First-principles data

[DFT (r2SCAN)] O5 Sn1 W1 (#26): volume = 15.8 Å³/atom
[vdW-DF-C09] Al8BC5 (R-3m), +1.6% uniaxial strain along [0001] (remark: doubtful): electronic DOS in a window of about ±0.4 eV centered on the Fermi energy = 0.150 states/eV per atom
[PET-MAD-S 1.6 (machine-learned potential)] Al2 C4 Ti3 W3 (#164): Hill shear modulus = 119.5 GPa, Young's modulus E in the Hill approximation = 295.6 GPa, C11 = 318.1 GPa, C12 = 93.48 GPa, C13 = 134.6 GPa, C33 = 324.0 GPa
[TPSS] S1 Se1 Sn2 Te2 (#156): theoretical band gap = 0.00 eV
[rev-vdW-DF2] Fe1 Se1 (#67), under biaxial strain of +2.4% in the (001) plane: net magnetization = 0.00 μB per atom
[HSEsol] ordered Sc0.5Ga0.5N (#156): theoretical E_g^dir = 3.269 eV
[PBE+D3(BJ)] 1T-HfSe2 (P-3m1) (remark: without LO-TO splitting): ω_max(Γ) = 219 cm-1
[rigid-ion Morse (force field)] ordered Mg0.5Zn0.5O (#115), under biaxial strain of -1.6% in the (110) plane: volume = 11.8 Å³/atom